Compound	Symmetry	Method	ρλ figure of merit along the worst transport axis [×10⁻¹⁶ Ω m²]
Pd2AgAl intermetallic	P4/mmm	r²SCAN	12.1